Task: estimate the PBEsol+DMFT result for Pd substituting for Cd in chalcopyrite CdSiAs2 (1 in every 10 substituted).
Answer: largest lasting moment of a d shell in the paramagnet 0.029 μB and largest instantaneous moment of a d shell 0.666 μB

Task: estimate the PBEsol+DMFT result for Pt4Ni (I4/m, No. 87).
Answer: largest lasting moment of a d shell in the paramagnet 0.428 μB, largest instantaneous moment of a d shell 1.055 μB and mass enhancement of the quasiparticles 1.342

Task: estimate the PBEsol+DMFT result for W3Fe4Ga (Pmmm).
Answer: largest lasting moment of a d shell in the paramagnet 1.707 μB and largest instantaneous moment of a d shell 2.209 μB

Q: What does PBEsol+DMFT give for a (001) film of YFe4Sn6 (about 9 Å thick (on the ordered crystal's own axes))?
A: The largest lasting moment of a d shell in the paramagnet is 1.510 μB and the largest instantaneous moment of a d shell is 2.148 μB.